W replacing Ga near the interface of an amorphous HfO2 layer on amorphous InGaZnO4 (at a depth of 1.4 Å in amorphous InGaZnO4 from interface 1) was studied in HSE06 hybrid DFT (remark: one site in one model; shallow levels aren't counted; includes a wider rearrangement of the stack), where its stable defect charge from VBM to CBM of amorphous InGaZnO4 equals 3 e.